Calculated properties

Q: What does DFT-PBE give for a (110)-oriented slab of aluminium arsenide (thickness t ≈ 10 Å)?
A: The electron affinity is 4.5 eV.

Task: estimate the DFT-PBE result for trigonal Al3YN4(11-20) in P3m1 (thickness t = 8.2 Å).
Answer: electron affinity 2.4 eV